Simulation summary

We ran r2SCAN+rVV10 on Ni substituting for V in CaV2O4 [Cmcm] (1 in 12) and found that its substitution energy is 2.56 eV.
We ran r2SCAN+SOC on Cu substituting for Ag in Ti2Ag [I4/mmm] (1 in 9) (remark: doubtful: it includes the strain energy of another functional's geometry) and found that its substitution energy is 0.02 eV.
We ran r2SCAN+rVV10 on Mg substituting for Mn in MnFeRh4Al2 [P4/mmm] (1 in 4) and found that its substitution energy is 0.01 eV.
We ran DFT (PBEsol) on As incorporated on the Ge sublattice in Hf3Zr2Ge3 [P63/mcm] (site fraction 1/12) and found that its substitution energy is -0.42 eV.